We ran PW91 on cubic gallium monophosphide and found that its CBM effective mass is 0.09 m_e. Experiment gives it an electron mass of 0.25 m_e (n-type, cyclotron mass, B along [100], pulsed-field cyclotron resonance).